Simulation summary

Task: estimate the SG4 result for Sc6TeSSe (#8) (remark: doubtful: it includes the strain energy of another functional's geometry).
Answer: enthalpy of mixing ΔH_mix from the C2/m end members Sc6Te2Se and Sc6S2Se 9.326 meV atom⁻¹